{"formula": "Mg3ZnCd2S3Se3", "sg": "P31m", "xc": "SevenNet-l3i5+D3(BJ) (machine-learned potential)", "V/N [A^3/atom]": 24.4}
{"formula": "Al2Cu2RhNi3", "sg": "Fmm2", "xc": "PET-OMat-S (machine-learned potential)", "polycrystalline transverse sound velocity [km s⁻¹]": 2.751, "ΘD (elastic) [K]": 399.7}